Q: What does MACE-MPA-0 (machine-learned potential) give for the VC (112̄0) surface (No. 187) (t_film = 9.8 Å)?
A: The specific surface energy is 3.08 J/m^2.
Experimentally, VC (Fm-3m) has a mean surface energy of 1.35 J/m².

Q: What does PBE give for the MgBe₃O₄ (010) surface (No. 8) (t_film = 7.1 Å)?
A: The specific surface energy is 0.82 J/m^2.